## Bi5SbAs6 (space group Cm)
PBE results
theoretical density: 7.692 g/cm^3
average distance from each atom to its closest neighbor: 2.710 Å
lattice parameter a: 8.109 Å
b: 12.56 Å
length of lattice vector c: 7.270 Å
angle β between the conventional lattice vectors a and c: 109.6 °